Computed values

formula, space group, case, theory, mean atomic volume [Å³ per atom]
ordered Sn0.5Ge0.4Si0.1, "Imm2, No. 44", at a pressure of 2 GPa, HSE06, 27.4
Pt3ZnO6, "Cmmm, No. 65", -, PBEsol, 11.1
ullmannite-type IrSbSe, "P213, No. 198", -, r2SCAN, 20.1
MgPtSn, "F-43m, No. 216", -, HSE06, 20.8